Simulation summary

Formula; Space group; Case; Method; Remark; Result
MnFeVO5; Cmc2_1; -; r2SCAN+U; -; "calculated density 3.82 g/cm^3; energy above the convex hull of competing phases 58 meV/atom"
GaV2O6; Cm; -; r2SCAN+U; -; computed smallest valence-to-conduction band separation at the same k-point 0.67 eV
Ga8Si; Pmna; -; DFT-r2SCAN; -; magnetic moment 0.00 μB per atom
Ti4FeNi3Pb3Bi; R3m; -; DFT-r2SCAN; -; enthalpy of formation -0.22 eV per atom
CuGaGeP3; P-1; -; r2SCAN+rVV10; -; "calculated density 4.42 g/cm^3; energy above the convex hull of competing phases 40 meV/atom; crystal binding energy relative to isolated atoms 3.88 eV per atom; electronic DOS g(E_F) 0.14 per eV per atom"
Mg2AsBr; R-3m; -; DFT-HSE06; -; cell volume per atom 22.9 A^3/atom
Nb3SbS6; P-1; -; r2SCAN+rVV10; the magnetic order is undecided; magnetic moment 0.00 μB per atom
trigermanium tetranitride; R-3m; -; DFT-HSE06; -; computed smallest valence-to-conduction band separation at the same k-point 3.84 eV
Ag3Mn(NO3)F6; P1; -; DFT-r2SCAN; -; cell volume per atom 12.6 A^3/atom
V3Mn4Ga; R3; -; DFT-r2SCAN; -; "maximum local moment m_max 3.20 Bohr magnetons; magnetization 0.55 T; spin polarization ratio at the Fermi energy (absolute value) 42 %"
AlRhO3; R3c; no spin; r2SCAN+U; -; calculated density 6.18 g/cm^3
Ti4Mn4H; I4/mmm; double counting: fixed, bands: r2scan, kelvin: 600; r2SCAN+DMFT at 600 K with a fixed double counting, paramagnetic; -; "band gap of the paramagnetic state from DMFT 0.0 eV; mass renormalisation factor within DMFT 1.42; Sommerfeld constant per formula unit calculated within DMFT 24.6 mJ/(mol K²); largest long-time local moment (z component, paramagnetic DMFT) 0.51 Bohr magnetons; largest DMFT instantaneous on-site magnetic moment (z component) 1.95 Bohr magnetons"
TcCCl7; P-1; -; r2SCAN+rVV10; -; computed smallest valence-to-conduction band separation at the same k-point 1.67 eV
SrFeSi2O6; I4/m; -; r2SCAN+U; -; "calculated density 3.76 g/cm^3; energy above the convex hull of competing phases 77 meV/atom"
Er3NiAl3Ge2; P-62m; -; DFT-r2SCAN; 4f moments left out; magnetic moment 0.00 μB per atom
TbTiTaN4; Pnma; -; PET-OMat, harmonic, on a structure that the potential relaxed and DFT didn't; -; "frequency of the softest zone-centre optic mode with a machine-learning interatomic potential (negative when imaginary) -34 1/cm; MLIP highest zone-center phonon frequency without the non-analytical correction 729 1/cm; minimum phonon frequency over cell-doubling q-points with a machine-learned interatomic potential (negative values denote imaginary frequencies) -40 1/cm; largest imaginary phonon frequency from a machine-learning potential (given as negative, 0 if none) -40 1/cm; highest phonon frequency from a machine-learned interatomic potential 729 1/cm"